DFT-PBEsol run on ZrSiC2 (space group R3m), +2.25% strain applied along the [0001] axis finished: cell volume per atom = 13.3 Å3/atom